Task: estimate the SevenNet-0 (machine-learned potential) result for AlB₂N₂P (I4̄m2) (remark: doubtful: it relaxed to a cell whose proportions differ from the given one's by over 8%).
Answer: formation energy -0.61 eV per atom

Task: estimate the DFT-PBEsol result for RuWN (P4/nmm).
Answer: computed band gap 0.00 eV